Simulation summary

r²SCAN+D3(BJ) run on HfZrGeSi₃N₈ (Pm) (remark: doubtful: it includes the strain energy of another functional's geometry) finished: mixing enthalpy with respect to Pm HfGe₂Si₃N₈ and Pm HfZr₂Si₃N₈ = 13.05 meV per atom
DFT (PBEsol) run on CsH₂AsO₄ (CDA) (P2₁/m) finished: mean electronic dielectric constant ε∞ = 2.604, directionally averaged long-wavelength refractive index = 1.614; vs measured: CsH2AsO4 (I-42d): refractive index 1.554 (single crystal, in the basal plane)